Calculated properties

At the r2SCAN level, K2Cu2ThS4 (#12) shows a ΔEf of -1.43 eV per atom. According to r2SCAN, Si5As6O25 (R3) has a ΔEf of -1.93 eV per atom. According to r2SCAN, LiMg2AlO4 (Cmmm) has a ΔEf of -2.96 eV per atom. According to r2SCAN+rVV10, ordered K0.5Na0.5ZnP (#164) has a ΔEf of -0.56 eV per atom. According to r2SCAN, LaPdZn (#62) has a ΔEf of -0.72 eV per atom. At the r2SCAN level, MgIr (#194) shows a ΔEf of -0.25 eV per atom. According to r2SCAN+U, LiFeSnO4 (Pnma) has a ΔEf of -1.88 eV per atom. At the rev-vdW-DF2 level, Bi2TeS2 (#150) shows a ΔEf of -0.33 eV per atom. At the r2SCAN level, W9C10 (#174) (without spin polarization) shows a ΔEf of -0.07 eV per atom. At the r2SCANh level, Li3Pr4ScMo8O32 (#5) shows a ΔEf of -2.60 eV per atom. As measured, As2O5 (P212121) has a formation enthalpy of -221.1 kcal/mol, or -1.37 eV/atom (298 K). According to r2SCAN+rVV10, As2O5 (C2/c) has a ΔEf of -1.20 eV per atom. At the r2SCAN level, Co7Ge2 (Cmcm) shows a ΔEf of 0.05 eV per atom.